DFT results

Formula  Space group  Method  Atomic volume [Å³/atom]
MgCdSe2  I-42d  PBEsol+D3  26.2